First-principles data

monoclinic aluminum tantalum selenide AlTaSe₄ (P2/c) | PBEsol | ΘD (elastic): 279.2 K
tetragonal TaSbO₅ (P4/n) | PBEsol | ΘD (elastic): 351.6 K
tetragonal potassium beryllium antimonide KBe₄Sb₃ (P4/mmm) | HSE06 | ΘD (elastic): 227.2 K
tetragonal cesium potassium rubidium sulfide Cs₂KRbS₂ (P4̄m2) | PBEsol | ΘD (elastic): 135.3 K
rhombohedral Ca₄As₂BrI (R3̄m) | LDA | ΘD (elastic): 274.4 K
tetragonal Sc₂FeCuCo₄C₂ (I4/mmm) | SevenNet-l3i5 (machine-learned potential) | ΘD (elastic): 455.0 K
tetragonal BaSrCa₂Bi₂O (I4mm) | vdW-DF3-opt2 | ΘD (elastic): 228.1 K
hexagonal scandium thallium selenide ScTlSe₂ (P6₃/mmc) | PBEsol | ΘD (elastic): 229.3 K
MgIrRhAl (F-43m) | PBEsol | ΘD (elastic): 441.6 K
orthorhombic intermetallic Mg₃Ir₂Cu (Cmmm) | HSE06 | ΘD (elastic): 352.4 K
rhombohedral Sr₄GeSn (R3̄m) | r2SCAN | ΘD (elastic): 211.7 K
cubic intermetallic Ca₂AgIn (Fm3̄m) | PBEsol | ΘD (elastic): 222.8 K
MgLi2SnSe4 (I-4) | PBEsol | ΘD (elastic): 200.1 K
cubic francium aluminum oxide FrAlO₂ (Fd3̄m) | HSE06 | ΘD (elastic): 357.4 K
Rb2Cd2OSe2 (C2/m) | PBEsol | ΘD (elastic): 183.4 K
monoclinic cesium zinc arsenide CsZnAs (C2/m) | PBEsol | ΘD (elastic): 157.3 K
orthorhombic Mg₄SSe₂Te (Pmm2) | LDA | ΘD (elastic): 239.7 K
orthorhombic In₅P₄Sb (Imm2) | PET-MAD-S 1.6 (machine-learned potential) | ΘD (elastic): 261.0 K
In4P3Sb (Pmm2) | PBEsol | ΘD (elastic): 258.3 K
orthorhombic titanium platinum boride Ti₃PtB₄ (Pmmm) | PBEsol | ΘD (elastic): 744.9 K
orthorhombic Ga₄P₂AsSb (Pmm2) | HISS | ΘD (elastic): 383.1 K
monoclinic calcium zinc phosphide Ca₃Zn₂P₄ (C2/m) | PBEsol | ΘD (elastic): 423.3 K
orthorhombic Al₅P₄As (Imm2) | GFN1-xTB (tight binding) | ΘD (elastic): 448.5 K
orthorhombic Ga₂B₃P₅ (Imm2) | PET-OMAD-S (machine-learned potential) | ΘD (elastic): 642.6 K